Simulation summary

r2SCAN+rVV10 run on hexagonal CsSc6Mg6B18 [P-62m, hexagonal] finished: net moment = 0.00 μB per atom
r2SCAN+U run on orthorhombic MgNbWO6 [P21212, orthorhombic] finished: bulk modulus = 160 GPa
LDA run on orthorhombic Cu2NbSi [Cmcm, orthorhombic] finished: bulk modulus = 203 GPa
RPBE run on tetragonal Ta4N5 [I4/m, tetragonal], (001) surface finished: adsorption energy of H by RPBE = -0.11 eV